Relaxed structures from a DFT study of Ag on Zn's site next to Na on Zn's site in ZnO (P63mc)

They can include metastable forms, forms that only their symmetry keeps from distorting, and reference structures, such as a clean host or a free molecule. Many lattices were held, and may come from another functional. Learned potentials proposed many of the starting structures, and made any amorphous part.

A supercell with the defect (1 Ag, 1 Na, 36 O and 34 Zn atoms, net moment 2 μB), relaxed in r2SCAN:
72
Lattice="1.6177 -8.4059 -5.2115 -1.6177 8.4059 -5.2115 9.7063 0 -5.2115" pbc="T T T"
O 8.106 -0.92 -13.661
Zn 9.709 -1.874 -13.031
Zn 8.108 0.935 -13.018
O 8.097 -4.688 -11.058
O 9.695 -1.877 -11.053
O 6.496 -1.822 -11.063
O 6.486 3.725 -11.071
O 4.87 0.918 -11.02
O 8.086 0.942 -11.042
O 8.083 6.528 -11.047
Zn 6.492 -3.701 -10.454
Zn 9.7 -3.74 -10.424
Zn 4.858 -0.954 -10.412
Zn 1.599 -0.944 -10.396
Zn 8.102 -0.92 -10.405
Zn 3.232 1.837 -10.423
Zn 6.467 1.875 -10.419
Zn 4.875 4.67 -10.449
Zn 8.086 4.664 -10.419
O 9.714 -3.76 -8.456
O 3.102 -3.651 -8.537
O 6.607 -3.665 -8.534
O 1.569 4.698 -8.46
O 4.918 4.681 -8.468
O 8.093 -6.564 -8.428
O 1.596 -0.904 -8.428
O 4.854 -0.936 -8.438
O 8.103 -0.902 -8.436
O 3.238 1.843 -8.415
O 0.001 1.879 -8.438
O 6.471 1.86 -8.445
O 8.065 4.673 -8.45
Zn 3.24 3.774 -8.013
Zn 6.536 -7.575 -7.779
Na 4.849 -4.702 -7.77
Zn 8.081 -4.677 -7.839
Zn 1.619 -4.645 -7.837
Zn 3.22 -1.867 -7.837
Zn 6.482 -1.876 -7.844
Zn 9.669 -1.911 -7.814
Zn 4.854 0.927 -7.814
Zn 8.083 0.946 -7.797
Zn 1.615 0.951 -7.802
Zn 0 3.742 -7.814
Zn 6.479 3.719 -7.816
Zn 4.895 6.518 -7.818
Zn 1.61 6.552 -7.831
O 3.239 3.98 -6.049
O 1.606 -4.665 -5.856
O 3.229 -1.85 -5.85
O 6.489 -1.869 -5.86
O 4.967 0.882 -5.854
O 1.603 6.596 -5.86
O 3.21 -7.485 -5.805
O 1.506 0.894 -5.839
O 8.109 0.936 -5.823
O -0.005 3.735 -5.845
O 4.851 -4.68 -5.583
Zn 1.623 -6.512 -5.199
Zn 3.217 -3.723 -5.229
Zn 1.607 -0.952 -5.205
Zn 4.863 -0.963 -5.22
Zn 8.092 -0.936 -5.213
Zn -0.034 1.893 -5.182
Zn 6.507 1.871 -5.188
Zn 1.604 4.718 -5.246
Ag 3.236 2.066 -5.121
O 4.887 -1.009 -3.251
O 1.571 -0.995 -3.24
O -0.005 1.872 -3.212
O 3.233 1.552 -3.115
Zn 1.541 0.845 -2.564

A supercell with the defect (1 Ag, 1 Na, 36 O and 34 Zn atoms, net moment 2 μB), relaxed in HSE06:
72
Lattice="1.6177 -8.4059 -5.2115 -1.6177 8.4059 -5.2115 9.7063 0 -5.2115" pbc="T T T"
O 8.105 -0.921 -13.662
Zn 9.707 -1.88 -13.038
Zn 8.103 0.931 -13.021
O 8.082 -4.694 -11.061
O 9.698 -1.875 -11.058
O 6.495 -1.807 -11.063
O 6.492 3.723 -11.06
O 4.86 0.932 -11.025
O 8.106 0.945 -11.044
O 8.09 6.534 -11.047
Zn 6.496 -3.678 -10.441
Zn 9.687 -3.742 -10.424
Zn 1.601 -0.929 -10.403
Zn 4.858 -0.946 -10.413
Zn 8.105 -0.919 -10.403
Zn 3.235 1.859 -10.396
Zn 6.475 1.873 -10.422
Zn 4.874 4.66 -10.441
Zn 8.091 4.669 -10.42
O 9.717 -3.754 -8.457
O 3.089 -3.651 -8.525
O 6.616 -3.663 -8.524
O 1.573 4.697 -8.456
O 4.904 4.682 -8.458
O 8.058 4.668 -8.451
O 8.087 -6.562 -8.427
O 1.596 -0.904 -8.431
O 4.855 -0.936 -8.435
O 8.108 -0.902 -8.436
O -0.003 1.875 -8.442
O 3.237 1.858 -8.385
O 6.469 1.854 -8.441
Zn 3.235 3.795 -7.958
Zn 6.537 -7.572 -7.774
Na 4.848 -4.685 -7.792
Zn 8.087 -4.67 -7.828
Zn 1.61 -4.643 -7.828
Zn 3.221 -1.87 -7.836
Zn 6.489 -1.878 -7.841
Zn 9.676 -1.907 -7.812
Zn 1.606 0.947 -7.842
Zn 4.858 0.92 -7.846
Zn 8.088 0.943 -7.803
Zn -0.001 3.743 -7.82
Zn 6.471 3.721 -7.819
Zn 1.611 6.546 -7.821
Zn 4.895 6.52 -7.815
O 3.23 3.966 -5.984
O 3.23 -1.864 -5.85
O 6.493 -1.872 -5.856
O -0.001 3.734 -5.85
O 1.603 6.611 -5.857
O 3.222 -7.465 -5.818
O 1.594 -4.668 -5.849
O 1.552 0.885 -5.835
O 4.926 0.861 -5.837
O 8.089 0.935 -5.826
O 4.852 -4.678 -5.608
Zn 1.615 -6.516 -5.209
Zn 3.218 -3.743 -5.226
Zn 1.611 -0.998 -5.193
Zn 4.865 -1.021 -5.201
Zn 8.095 -0.939 -5.211
Zn -0.036 1.909 -5.178
Zn 6.511 1.884 -5.176
Ag 3.25 1.987 -5.213
Zn 1.587 4.742 -5.232
O 1.581 -0.982 -3.237
O 4.883 -1 -3.241
O 3.241 1.577 -3.2
O 0.002 1.872 -3.217
Zn 1.549 0.853 -2.569

A supercell with the defect (1 Ag, 1 Na, 36 O and 34 Zn atoms, net moment 2 μB), relaxed in PBEsol:
72
Lattice="1.6177 -8.4059 -5.2115 -1.6177 8.4059 -5.2115 9.7063 0 -5.2115" pbc="T T T"
O 8.103 -0.921 -13.661
Zn 9.708 -1.873 -13.031
Zn 8.108 0.935 -13.018
O 8.101 -4.688 -11.057
O 9.696 -1.878 -11.054
O 6.493 -1.827 -11.062
O 6.485 3.726 -11.071
O 4.871 0.917 -11.018
O 8.083 0.94 -11.043
O 8.082 6.528 -11.049
Zn 6.493 -3.708 -10.452
Zn 9.704 -3.741 -10.424
Zn 4.856 -0.954 -10.411
Zn 1.601 -0.944 -10.398
Zn 8.102 -0.923 -10.407
Zn 3.232 1.836 -10.426
Zn 6.468 1.875 -10.419
Zn 4.877 4.672 -10.442
Zn 8.086 4.665 -10.42
O 9.717 -3.758 -8.456
O 6.62 -3.656 -8.535
O 3.088 -3.642 -8.54
O 1.57 4.697 -8.456
O 4.916 4.681 -8.462
O 8.061 4.674 -8.451
O 8.092 -6.563 -8.425
O 1.592 -0.902 -8.432
O 4.853 -0.938 -8.438
O 8.105 -0.899 -8.438
O 3.238 1.842 -8.419
O -0.001 1.879 -8.441
O 6.472 1.861 -8.447
Zn 3.239 3.768 -8.01
Zn 6.532 -7.574 -7.78
Na 4.848 -4.699 -7.774
Zn 8.085 -4.676 -7.839
Zn 1.614 -4.645 -7.839
Zn 3.216 -1.862 -7.837
Zn 6.485 -1.871 -7.842
Zn 9.669 -1.909 -7.814
Zn 4.854 0.927 -7.812
Zn 8.083 0.948 -7.796
Zn 1.615 0.953 -7.799
Zn 0 3.74 -7.814
Zn 6.479 3.717 -7.814
Zn 4.893 6.518 -7.817
Zn 1.611 6.553 -7.831
O 3.24 3.971 -6.046
O 1.61 -4.664 -5.858
O 3.23 -1.85 -5.851
O 6.489 -1.87 -5.859
O 4.97 0.882 -5.861
O 1.605 6.589 -5.859
O 3.211 -7.486 -5.806
O 1.504 0.893 -5.844
O 8.11 0.937 -5.823
O -0.009 3.733 -5.845
O 4.853 -4.678 -5.573
Zn 1.624 -6.513 -5.201
Zn 3.218 -3.72 -5.224
Zn 4.864 -0.956 -5.221
Zn 1.608 -0.947 -5.207
Zn 8.091 -0.934 -5.213
Zn -0.031 1.887 -5.183
Zn 6.501 1.869 -5.187
Zn 1.604 4.709 -5.246
Ag 3.236 2.066 -5.118
O 4.887 -1.009 -3.252
O 1.572 -0.997 -3.242
O -0.005 1.873 -3.212
O 3.233 1.548 -3.113
Zn 1.545 0.846 -2.567

A supercell with the defect (1 Ag, 1 Na, 36 O and 34 Zn atoms, net moment 2 μB), relaxed in RPBE:
72
Lattice="1.6177 -8.4059 -5.2115 -1.6177 8.4059 -5.2115 9.7063 0 -5.2115" pbc="T T T"
O 8.106 -0.922 -13.658
Zn 9.711 -1.874 -13.029
Zn 8.112 0.934 -13.015
O 8.097 -4.684 -11.054
O 9.705 -1.87 -11.05
O 6.5 -1.827 -11.055
O 6.487 3.723 -11.077
O 4.879 0.914 -11.022
O 8.09 0.942 -11.038
O 8.079 6.528 -11.045
Zn 6.482 -3.713 -10.453
Zn 4.882 4.68 -10.462
Zn 9.703 -3.736 -10.427
Zn 4.86 -0.956 -10.409
Zn 1.595 -0.945 -10.391
Zn 8.11 -0.92 -10.402
Zn 3.233 1.821 -10.445
Zn 6.471 1.875 -10.414
Zn 8.086 4.663 -10.419
O 9.704 -3.767 -8.457
O 3.131 -3.67 -8.536
O 6.572 -3.685 -8.527
O 1.556 4.703 -8.469
O 4.931 4.682 -8.48
O 8.096 -6.568 -8.426
O 1.599 -0.903 -8.423
O 4.853 -0.933 -8.435
O 8.098 -0.907 -8.432
O 3.239 1.835 -8.435
O 0.007 1.876 -8.434
O 6.466 1.856 -8.441
O 8.07 4.672 -8.448
Zn 3.239 3.768 -8.073
Zn 6.476 -1.885 -7.85
Zn 6.542 -7.584 -7.784
Zn 8.067 -4.684 -7.845
Zn 1.628 -4.648 -7.847
Zn 3.224 -1.875 -7.847
Zn 9.664 -1.918 -7.812
Zn 4.845 0.93 -7.798
Zn 8.078 0.944 -7.792
Zn 1.627 0.956 -7.786
Zn -0.004 3.741 -7.813
Zn 6.483 3.715 -7.812
Zn 4.898 6.511 -7.812
Zn 1.609 6.554 -7.827
Na 4.844 -4.72 -7.734
O 3.241 3.996 -6.106
O 1.605 -4.667 -5.865
O 6.483 -1.861 -5.867
O 3.232 -1.849 -5.861
O 1.602 6.594 -5.854
O 3.202 -7.489 -5.807
O 1.537 0.914 -5.829
O 4.939 0.899 -5.843
O 8.106 0.939 -5.818
O -0.004 3.739 -5.843
O 4.851 -4.68 -5.563
Zn 1.617 4.707 -5.252
Zn 1.622 -6.51 -5.195
Zn 3.209 -3.715 -5.24
Zn 1.621 -0.934 -5.209
Zn 4.857 -0.948 -5.223
Zn 8.086 -0.934 -5.211
Zn -0.021 1.891 -5.186
Zn 6.494 1.871 -5.188
Ag 3.24 2.154 -5.07
O 4.889 -1.021 -3.254
O 1.567 -1.003 -3.242
O -0.012 1.87 -3.213
O 3.232 1.556 -3.087
Zn 1.532 0.839 -2.57
